{"compound": "monoclinic LaTaO4", "space_group": "P21/c, monoclinic", "method": "DFT (r2SCAN)", "remark": "doubtful: it includes the strain energy of another functional's geometry", "energy relative to the Pbca structure [meV/atom]": -11.80}